gas-phase dissociative electron attachment e⁻ + CoCp(N2) → Co(N2)⁻ + Cp; PBE0-D3(BJ)//ωB97X-D3(BJ) (remark: not checked against measurements); thermochemical threshold at 0 K 2.93 eV
aqueous cleavage of the Si-O bond of Si(OH)2-O in the ring Si(OH)2O(SiH2O)4 (a cluster model of SiO2) by F⁻, extra explicit waters: 3, etchant: 1 M, mechanism: associative; ωB97M-V/SMD//B3LYP-D4 (remark: this method missed its lab check); electronic energy of the pre-reaction complex with respect to the separated reactants -69.1 kJ/mol; E_el(TS1, Si-F formation) − E_el(separated reactants) -59.0 kJ/mol; electronic energy change on forming the intermediate adduct from the isolated reactants -71.6 kJ/mol; relative electronic energy of TS2 (Si-O scission, separated reactants as zero) -27.1 kJ/mol; E_elec(PC) rel. to isolated reactants -53.8 kJ/mol
cubic Rh [Fm-3m], Al diffusing by the vacancy mechanism, on the Rh sublattice, in a pair with one Rh vacancy; r²SCAN (remark: this method missed its lab check on differences between solutes); E_a for diffusion, equilibrium c_v 3.49 eV; diffusion activation energy at constant vacancy concentration 1.64 eV
gas-phase reaction Co(iPr-amd)2 → Co(iPr-amd)(CH3) + CH3CH(CH3)NCNCH(CH3)CH3, iPr-amd: N,N'-diisopropylacetamidinate; transition-state theory on ωB97M(2)//PBE0-D3(BJ) with Lindemann falloff (remark: the same calculation in ωB97M-V missed its lab check on main-group rates; the saddle lies below the separated products; a bond opens before this saddle, over an unknown barrier); upper bound on the rate constant as log10(k/s⁻¹), 300 °C, 100 Pa N₂ -8.1
quartz (SiO₂) [P3₂21], N interstitial, charge -2, spin 1/2, about C1 symmetry, nucleus: N with 2 Si at 1.73 to 1.76 Å, part of the defect and with the most spin; HSE (remark: this charge is never the stable one); isotropic hyperfine parameter A_iso of ¹⁴N 18.1 MHz; ¹⁴N anisotropic hyperfine constant b (A∥ = a + 2b) 34.7 MHz; ¹⁴N quadrupole coupling constant e²qQ/h 4.39 MHz; EFG asymmetry parameter η 0.35; Voronoi spin population of the atom 0.717 electrons; PAW-sphere s spin population of the atom 0.016 electrons
surface reaction Si₂H₆_ads → SiH₃SiH₂_ads + H_ads on C54-type TiSi₂(131) terminated by both Si and Ti atoms (axis convention a < b < c); rev-vdW-DF2 (remark: this method missed its lab check); forward activation barrier from the adsorbed reactant 0.01 eV; transition-state energy relative to the gas-phase reactant -1.70 eV
amorphous phase of In-Ga-Zn-O with 3:2:1 cation stoichiometry, O atom (neighbours Ga at 2.00 Å (which has 6 O), Zn at 2.02 Å (4 O), In at 2.19 Å (5 O), In at 2.35 Å (5 O)), defect-free quenched configuration #2; LAK ΔSCF on r²SCAN geometries (remark: not checked against measurements; a learned potential made the glass); oxygen 1s core-level binding energy minus its mean value in the film without defects -0.52 eV
an isolated pair of neutral Y and Ag atoms, lowest electronic state found, relative to the separate atoms; scalar-relativistic Hartree-Fock (remark: not checked against measurements); interaction energy ΔE_int at 0.7 Å 917.1 eV; interaction energy ΔE_int at 0.8 Å 550.3 eV; interaction energy ΔE_int at 0.9 Å 330.6 eV; interaction energy ΔE_int at 1 Å 203.8 eV; interaction energy ΔE_int at 1.1 Å 129.4 eV; interaction energy ΔE_int at 1.2 Å 84.12 eV